Task: estimate the r2SCAN+U result for MnRa₃O₅ (space group I4/mcm, tetragonal).
Answer: valence-band separation Ev1 − Ev2 within the VBM spin channel 0.11 eV

Q: What does r2SCAN+U give for VCe₂RaO₅ (space group Immm, orthorhombic)?
A: The valence-band separation Ev1 − Ev2 within the VBM spin channel is 0.02 eV.